Simulation summary

DFT-r2SCAN gives an O atom (bonded to 2 Ga and 1 Zn; 3.43 Å from the defect) at an O vacancy holding one H (charge +1; as H on metal; the missing O was bonded to 2 Ga and 1 Zn; nearest metals Ga at 1.9 Å, Zn at 2.4 Å, Ga at 2.9 Å, Ga at 3.0 Å and In at 3.5 Å) in InGaZnO4 in the amorphous phase (remark: not checked against measurements; a learned potential made the glass; without the cell's charged background, about 0.2 eV higher per unit of positive charge; with the core hole its sign may differ) an initial-state O 1s core-level binding energy shift relative to the O average in the defect-free film of 0.03 eV and an initial-state chemical shift of the O 1s XPS binding energy from the same atom's defect-free value of -0.01 eV.